Crystal; Case; Method; Remark; net areal density of Ru atoms added per cycle at 200 °C [atoms/nm²]; net areal density of Ru atoms added per cycle at 400 °C [atoms/nm²]
thermal ALD of Ru on Ru(0001) from Ru(CH2CHCHCH2)(PhEt), then O2, then CH3OH; doses: 10 Pa for 2 s then 100 Pa for 10 s then 100 Pa for 10 s, with 5 s purges, PhEt: ethylbenzene; a mean-field microkinetic model on rev-vdW-DF2 (worse than guessing on published processes); "this model missed its lab check; the precursor already loosens a ligand as it lands; the model has no sink for the precursor's carbon, so any that stays limits growth; self-limited growth"; 2.6; 1.4